Calculated properties

crystal, space group, system, method, remark, result
PdPt5Ge3, Amm2, -, DFT (LDA), -, electronic DOS in a window of about ±0.4 eV centered on the Fermi energy 0.221 states/eV per atom; ΔH_mix relative to Pd2Ge (P-62m) and Pt2Ge (P-62m) -0.474 meV atom⁻¹
rock-salt lanthanum antimonide, -, "V_Sb⁰, supercell of 32 atoms", r2SCAN+rVV10, -, electronic DOS in a window of about ±0.4 eV centered on the Fermi energy 0.293 states/eV per atom
ZrSi2, Cmcm, -, DFT-PBE, -, electronic DOS in a window of about ±0.4 eV centered on the Fermi energy 0.252 states/eV per atom
Al6 Ir1 Ni2 Ru3, "P4mm, no. 99", "V_Al⁰ (next to 6 Al, 2 Ir, 2 Ni and 4 Ru), supercell of 24 atoms", SCAN, -, electronic DOS in a window of about ±0.4 eV centered on the Fermi energy 0.485 states/eV per atom
BaMo6S8, R-3, "neutral S vacancy (4-fold site), 30-atom cell", BLYP, "doubtful: the cells may differ in a second way, such as a distortion that only some of them made, so their differences needn't come from the stated change", electronic DOS in a window of about ±0.4 eV centered on the Fermi energy 0.429 states/eV per atom
Pt5Al3, Pbam, -, revTPSS, -, electronic DOS in a window of about ±0.4 eV centered on the Fermi energy 0.273 states/eV per atom
N6 Nb1 Ta5, "Pmm2, no. 25", -, DFT-PBEsol, -, electronic DOS in a window of about ±0.4 eV centered on the Fermi energy 0.086 states/eV per atom
C1 In1 Sc1 Ta1, "P-6m2, no. 187", "Pb_In (next to 6 In and 6 Sc), 25% Pb substitution", RPBE, -, electronic DOS in a window of about ±0.4 eV centered on the Fermi energy 0.334 states/eV per atom
ordered Zr0.8Ti0.2C, "C2/m, no. 12", -, vdW-DF-C09, doubtful, electronic DOS in a window of about ±0.4 eV centered on the Fermi energy 0.149 states/eV per atom
α-tungsten diphosphide, -, -, optB86b-vdW, -, electronic DOS in a window of about ±0.4 eV centered on the Fermi energy 0.324 states/eV per atom
hcp scandium, "P63/mmc, no. 194", "Li_Sc, 1/36 substitution", DFT-PBEsol, -, electronic DOS in a window of about ±0.4 eV centered on the Fermi energy 1.684 states/eV per atom
Fe1 Zr2, "I4/mcm, no. 140", -, DFT-r2SCAN, -, electronic DOS in a window of about ±0.4 eV centered on the Fermi energy 0.969 states/eV per atom
B4 Co1 Fe2 Ni1, "Pm, no. 6", -, PW91, -, electronic DOS in a window of about ±0.4 eV centered on the Fermi energy 0.497 states/eV per atom; spin polarisation in the vicinity of the Fermi level -39.76 %; maximum atom-resolved spin moment 0.658 μB
ordered W0.75Mo0.25Si2, "Cmmm, no. 65", "Al_Si (next to 1 Mo, 5 Si and 4 W), 1/24 substitution", DFT-r2SCAN, -, electronic DOS in a window of about ±0.4 eV centered on the Fermi energy 0.134 states/eV per atom
N1 Ti3 Zn3, "Fd-3m, no. 227", "V_Zn⁰ (6-fold site), supercell of 28 atoms", DFT-PBE, -, electronic DOS in a window of about ±0.4 eV centered on the Fermi energy 0.758 states/eV per atom
Al7 Ni1, "P-1, no. 2", "Al_Ni⁰, supercell of 32 atoms", DFT-PBEsol, -, electronic DOS in a window of about ±0.4 eV centered on the Fermi energy 0.413 states/eV per atom
actinium (Ac), "Fm-3m, no. 225", "Cs_Ac, 12.5% Cs substitution", LDA (VWN), -, electronic DOS in a window of about ±0.4 eV centered on the Fermi energy 1.649 states/eV per atom
ordered NbAs0.25P0.75, "C2, no. 5", "Si_P (site 1 of 2), 16.7% Si substitution", rSCAN, "doubtful: the average over energy may be far from the value at the Fermi level itself, and can even change the other way", electronic DOS in a window of about ±0.4 eV centered on the Fermi energy 0.347 states/eV per atom
As1 Ga6 N3 P2, "P3m1, no. 156", -, PBEsol+D3(BJ), -, electronic DOS in a window of about ±0.4 eV centered on the Fermi energy 0.072 states/eV per atom
Pt1 S1 Se1, "C2/m, no. 12", -, PBE+D3(BJ), -, electronic DOS in a window of about ±0.4 eV centered on the Fermi energy 0.193 states/eV per atom
C1 Si3, "P3m1, no. 156", "V_Si⁰ (next to 1 C), supercell of 36 atoms", DFT-r2SCAN, -, electronic DOS in a window of about ±0.4 eV centered on the Fermi energy 0.109 states/eV per atom
Nb1 O8 Ti2 W1, "Immm, no. 71", -, DFT-r2SCAN, -, electronic DOS in a window of about ±0.4 eV centered on the Fermi energy 0.506 states/eV per atom
S1 Se3 Ta1 W1, "P3m1, no. 156", "Te_S, 1/4 substitution", DFT (LDA), -, electronic DOS in a window of about ±0.4 eV centered on the Fermi energy 0.358 states/eV per atom
Au3Cu3Sn2, Amm2, -, PBE+D3(BJ), -, electronic DOS in a window of about ±0.4 eV centered on the Fermi energy 0.275 states/eV per atom
ordered Zr0.5Ti0.5Si2, "Amm2, no. 38", "V_Si⁰ (site 1 of 4), supercell of 30 atoms", PW91, -, electronic DOS in a window of about ±0.4 eV centered on the Fermi energy 0.303 states/eV per atom
C4 Hf2 Mo1 Si1, "P3m1, no. 156", -, DFT-r2SCAN, -, electronic DOS in a window of about ±0.4 eV centered on the Fermi energy 0.487 states/eV per atom
TaNbCN, R3m, "Ti substituting for Nb, 1 in 7", DFT-PBE, -, electronic DOS in a window of about ±0.4 eV centered on the Fermi energy 0.321 states/eV per atom
Pb1 Zn1, "Pm-3m, no. 221", "Zn_Pb⁰, supercell of 32 atoms", DFT-PBE, -, electronic DOS in a window of about ±0.4 eV centered on the Fermi energy 0.442 states/eV per atom
Rb2CrF6, Fm-3m, -, DFT-PBE, doubtful, electronic DOS in a window of about ±0.4 eV centered on the Fermi energy 0.425 states/eV per atom; spin polarisation in the vicinity of the Fermi level 100 %
Ca1 Cu5, "P6/mmm, no. 191", -, MS2, -, electronic DOS in a window of about ±0.4 eV centered on the Fermi energy 0.388 states/eV per atom
TaNbVN3, R3, -, DFT-PBE, -, electronic DOS in a window of about ±0.4 eV centered on the Fermi energy 0.133 states/eV per atom
Zr4AuP, P4/mcc, -, DFT-PBEsol, -, electronic DOS in a window of about ±0.4 eV centered on the Fermi energy 0.812 states/eV per atom; modulus of rigidity (Hill average) 62.56 GPa; VRH-averaged elastic modulus E 163.3 GPa; elastic constant C11 213.3 GPa; elastic constant C12 114.7 GPa; elastic constant C13 101.6 GPa